At the r2SCAN meta-GGA level, TiCo$_{7}$Ga$_{16}$ (space group #139) shows a formation energy from the elements of -0.19 eV per atom.

At the HSEsol level, Mg$_{4}$Zn$_{2}$As$_{3}$N$_{9}$ (space group #36) shows a formation energy from the elements of -0.47 eV per atom.

According to r2SCAN+rVV10, Cs$_{2}$LiAlAs$_{2}$ (space group #115) has a formation energy from the elements of -0.74 eV per atom.

According to r2SCAN meta-GGA, SnGeO$_{3}$ (space group #163) has a formation energy from the elements of -1.67 eV per atom.

According to r2SCAN meta-GGA, Ni$_{2}$SiP (space group #62) has a formation energy from the elements of -0.42 eV per atom.

When CuAu3 (phase not stated) is measured, the formation enthalpy is -16.1 kJ/mol (298 K). According to r2SCAN meta-GGA, CuAu3 (space group I-43m) has a formation energy from the elements of 0.00 eV per atom.

According to r2SCAN meta-GGA, Lu2SCl4 (space group C2/c) has a formation energy from the elements of -2.49 eV per atom.

According to r2SCAN+rVV10, Sc$_{4}$Bi$_{3}$Sb (space group #221) has a formation energy from the elements of -0.92 eV per atom.